Task: estimate the LAK result for β-dimolybdenum nitride (structure optimized with r2SCAN) (remark: the lattice has imaginary phonons at 295 K in one or more functionals).
Answer: product ρλ of resistivity and mean free path (constant mean free path, along a) 8.04 ×10⁻¹⁶ Ω m², product ρλ of resistivity and mean free path (constant mean free path, along c) 8.93 ×10⁻¹⁶ Ω m² and product ρλ of resistivity and mean free path (constant mean free path, from the conductivity's mean over directions) 8.32 ×10⁻¹⁶ Ω m²